DFT results

* Ba3Ho2O5Cl2 (space group I4/mmm), (001) surface: r2SCAN meta-GGA surface energy 0.17 J/m2